Simulation summary

Within B2GP-PLYP-D3(BJ)//ωB97X-D3(BJ), gaseous Ni(OH)(hfac) (name: (hexafluoroacetylacetonato)(hydroxo)nickel) (remark: not checked against measurements) is found to have a vertical ionization energy of 10.36 eV, a vertical electron affinity of 2.41 eV, an adiabatic electron affinity of 2.60 eV and an anion vertical detachment energy of 2.88 eV. Within binary-encounter-Bethe (BEB) theory on G0W0 levels//ωB97X-D3(BJ), gaseous InMe2(NH3) (name: amminedimethylindium) (remark: not checked against measurements) is found to have a total electron-impact ionization cross section at 8 eV of 0.507 Å², a total electron-impact ionization cross section at 10 eV of 1.24 Å², a total electron-impact ionization cross section at 12 eV of 2.12 Å², a total electron-impact ionization cross section at 15 eV of 3.96 Å², a total electron-impact ionization cross section at 20 eV of 7.11 Å² and a total electron-impact ionization cross section at 30 eV of 11.6 Å². Within r2SCAN+rVV10, a vacuum-separated Hf0.5Zr0.5O2 (101) slab containing 8 cation planes and constructed from the non-centrosymmetric orthorhombic structure (space group Pca2_1) (c-axis polarization, alternating hafnium and zirconium planes, uptake of 3 H2O per face, negative face gaining 1 H⁺ from the positive face, both per 37 Å² cell) (remark: not checked against measurements) is found to have a change from the bulk in the spacing between cation layers 7 and 8 (counted from the polarization's positive face) of -1.8 %. H adsorbed as a single atom on NiAl(110) with Al/Ni termination and 4.9 Al(CH3) units per nm² preadsorbed (periodic surface cell of 1.64 square nanometres) was studied in rev-vdW-DF2 (remark: this method missed its lab check on clean surfaces), where its formation energy (against H2(g)) equals -0.21 eV. Within rev-vdW-DF2, an ordered monolayer of the carboxylic acid C12H25NO2 (R-COOH → RCOO* + ½ H2, R = 11-aminoundecyl) on adsorbate-free W(110) surface (coverage 4.72 molecules nm⁻², 1 per surface cell) (remark: a carboxylate has bent over, and binds through its carbon too) is found to have a number of gauche bonds in the tails of 0 per cell, a mean number of bonds to the surface of 6 per molecule, a mean bond length from the molecule's O to the surface's W of 2.18 Å and a mean bond length from the molecule's C to the surface's W of 2.47 Å. An O atom (in a molecule with no bond to the surface; bonded to 3 H; donating 3 H bonds to O) of intact adsorbed H2O on AlN(0001) slab with a mixed top termination of 75% Al–OH and 25% Al–H2O (adsorbed at an areal density of 1.00/nm²) was studied in PBEsol ΔSCF on r2SCAN+rVV10 geometries (remark: its lab check passed, but had no case like this; the slab has an unscreened polarization field; the surface is metastable, as it has a lower form; the slab's own field lowers the top's lines by roughly 0.55 eV against the substrate's), where its core-level O 1s binding energy (from the vacuum level of the adsorbate-free surface, calibrated to one measured line) equals 538.02 eV. bond cleavage in CH3CH2OH* yielding CH2CH2OH* and H* on the (110) facet of Mo after preadsorption of 2.3 C5H4Et per nm² (periodic surface cell of 1.75 square nanometres) was studied in rev-vdW-DF2 (remark: this method missed its lab check on clean surfaces' barriers; it binds differently on the clean surface; the clean surface's cell may differ in width), where its energy of the transition state less that on the clean surface, both relative to the gas equals 0.63 eV. Within r2SCAN with HSE06 band edges, a Ru-for-Dy substitution in cubic Dy2O3 (8a site, CN = 6 (O), d_avg = 2.28 Å) (remark: such peaks were too low in GaN) is found to have an emission peak if radiative (hole capture at charge 0) of 2.23 eV. Within r2SCAN+rVV10, a 3-layer stack of α-In2Se3-type Ga2Se3 (fourfold side down) in AbBcA BcCaB CaAbC stacking (stacking listed bottom to top, anions in uppercase) (remark: not checked against measurements) is found to have a magnitude of the electrostatic potential step across a lone α-In2Se3-type Ga2Se3 layer on this lattice of 1.285 V. Within DD-PBE0 on HSE06 geometries, the Ga-Ga pair (Ga_As–Ga_As) in gallium arsenide (charge 0, spin 1, about Cs symmetry, nucleus: Ga with 4 Ga at 2.40 to 2.57 Å, part of the defect and with the most spin, mean of 2 alike) (remark: the ground state is unsure) is found to have a net spin on the atom (in its Voronoi cell) of 0.223 electrons. Within LAK on r2SCAN geometries, an In atom (bonded to 6 O; 3.72 Å from the defect) at an O vacancy (charge +2; the missing O was bonded to 2 In and 2 Zn; nearest metals Zn at 1.8 Å, In at 2.6 Å, Zn at 2.6 Å, In at 2.7 Å and In at 3.4 Å) in amorphous In-Ga-Zn-O (In:Ga:Zn = 2:1:3) (remark: such values missed their lab check, which had only other elements; a learned potential made the glass; includes a lasting rearrangement of the glass) is found to have a quadrupole coupling C_Q of ¹¹⁵In of -248 MHz. Within r2SCAN+rVV10, initially bare tetragonal SrTiO3(001), TiO2-ended, after replacing 5.0 O per nm² by 2 Cl each (1.21 nm² cell) (remark: a rebuilt layer, which a real surface needn't reach) is found to have a shift of the vacuum level from the unmodified surface (against the potential deep in the slab) of 0.88 eV. The band of the skeletal bend at C bonded to two C and three Ru (mixed with the Ru-C stretch of CH bonded to two C and Ru; bend of CH bonded to two C and Ru; one mode per cell) at the reacting site after the step C5H5* → C5H4* + H* (earlier: Cp is adsorbed alone) on bare ruthenium (0001) substrate (slab model with a cell area of 1.0 nm²) was studied in r2SCAN+rVV10 (remark: such values missed their lab check in r2SCAN+rVV10; the product may have lower forms), where its harmonic wavenumber equals 645 cm-1 and its harmonic wavenumber with D in place of H equals 515 cm-1. polar orthorhombic (Pca21) HfO2 with N on 1.56% of the anion sites and H on 1.56% of the anion sites (stress-free, Hf32O62NH cell, uniform polarization reversal with the polar and spacer layers swapping roles) was studied in r2SCAN (remark: not checked against measurements), where its energy of the reversed state relative to the start, with the dopants left in place equals 17.6 meV per formula unit and its spontaneous polarization (half the charge switched along c) equals 51.8 μC/cm². Within r2SCAN with half a core hole, an O atom (of a hydroxyl; neighbours Zn at 2.03 Å (which has 4 O), Zn at 2.12 Å (5 O), In at 2.14 Å (5 O); H at 0.995 Å; 1.0 Å from the defect) at interstitial H (charge +1; as a hydroxyl; nearest metals Zn at 2.4 Å, Zn at 2.4 Å, Zn at 2.4 Å, Zn at 2.6 Å and In at 2.7 Å) in amorphous In-Ga-Zn-O (In:Ga:Zn = 1:1:4) (1 eV broadening applied, energy calibrant: measured ZnO peak) (remark: such values missed their lab check; a learned potential made the glass; includes a lasting rearrangement of the glass) is found to have an onset of the O K-edge absorption (where the cross-section reaches 0.25 Mb) of 533.07 eV, a centroid of the O K-edge absorption (over 528 to 548 eV) of 540.47 eV, a peak energy of the O K-edge absorption (1st of 2 peaks) of 541.5 eV and a peak energy of the O K-edge absorption (2nd of 2 peaks) of 545.2 eV. Within r2SCAN on r2SCAN+rVV10 geometries, a surface O atom (bonded to 2 Ta; 2.0 Å below the adsorbate-free surface's top heavy atom) beside the adsorbed product of the step O-H* + O-AlEt2* → (O)2AlEt* + C2H6 (earlier: AlEt3 monomer binds at O-H and loses Et as C2H6) on a-Ta2O5 with OH coverage of 4.7 nm⁻² (adsorbed at an areal density of 0.79/nm²) (remark: one small patch, and a learned potential made the glass; the surface is metastable, as it has a lower form; the product may have lower forms) is found to have a Bader charge of O (ground state) of -1.17 e and a Bader charge of O (with the core hole, counting its charge) of -0.72 e. gaseous PH2(NiPr2)⁺ (doublet, cation of: (diisopropylamino)phosphine) was studied in ωB97X-D3(BJ) (remark: the ion is at best metastable), where its zero-point energy equals 5.852 eV. An N atom (bonded to 2 N at 1.26 to 1.40 Å with an angle of 120°; 0.7 Å from the defect's centre; 5.8 Å into the GaN from the interface at the Ga face (0001) of GaN) at a Ga vacancy (charge +3; 6.1 Å into the GaN from the interface at the Ga face (0001) of GaN) in a stack of Al2O3 film on the GaN(0001) substrate was studied in HSE06 (remark: one small model of the interface; the glass has partly ordered; atoms move off their sites), where its intrinsic-atomic-orbital (IAO) charge of N (ground state) equals 0.10 e. Si on Al's site next to Zn on Al's site in α-Al2O3 [R-3c] (charge +1, spin 1/2, about C1 symmetry, nucleus: Al with 6 O at 1.85 to 1.97 Å, 1.86 Å from the atom with the most spin) was studied in DD-PBE0 on HSE06 geometries, where its quadrupole coupling eQVzz/h of ²⁷Al equals 2.95 MHz and its net spin on the atom (in its Voronoi cell) equals -0.004 electrons. Within DD-RSH-CAM, vanadium at the Al position in rhombohedral aluminum fluoride (remark: a further charge may be stable; this method missed its lab check) is found to have a lowest stable charge of -1 e. Fe_i migration in hafnium carbide [Fm-3m] was studied in RPBE on r2SCAN geometries, where its magnetic moment of Fe (at the transition state) equals 1.30 μB. a near-interface interstitial H atom in the Si3N4-on-GaN(1-100) stack (2.2 Å into GaN off interface 2, relaxed to 1 N bond(s) at charge +1 and to 3 Ga bond(s) at charge -1) was studied in TASK (remark: one site in one model; its rebonding leaves an atom further out short of a bond; the same calculation in HSE06 missed its lab check), where its transition level above valence band of GaN (+1/-1) equals 2.54 eV. the elementary step CH3CH* + * → CH2CH* + H* on Ni2Al3(10-11) with Al termination was studied in harmonic transition-state theory on r2SCAN+rVV10//rev-vdW-DF2 (remark: the same calculation in rev-vdW-DF2 missed its lab check on barriers), where its log10 of the forward rate constant in s⁻¹ (200 °C) equals 2.6, its log10 of the forward rate constant in s⁻¹ (300 °C) equals 4.4, its log10 of the forward rate constant in s⁻¹ (400 °C) equals 5.7 and its log10 of the backward rate constant in s⁻¹ (300 °C, per site at unit coverages) equals 3.7. Within r2SCAN, a Zn atom (bonded to 5 O; 3.39 Å from the defect) at an O vacancy holding one H (charge -1; as H on metal; the missing O was bonded to 1 In and 3 Zn; nearest metals Zn at 1.9 Å, Zn at 2.0 Å, Zn at 2.1 Å, In at 2.2 Å and Zn at 3.1 Å) in amorphous oxide of In and Zn in the atomic ratio 1:3 (remark: not checked against measurements; a learned potential made the glass; it may ionize in a larger cell; metals trap two of the electrons, and in HSE06 such forms are almost never as stable as charge +1; without the cell's charged background, about 0.2 eV higher per unit of positive charge; with the core hole its sign may differ) is found to have an initial-state Zn 1s binding-energy shift (relative to its element's mean in the defect-free film) of -0.26 eV and an initial-state Zn 1s binding-energy shift (relative to the same atom without the defect) of 0.04 eV.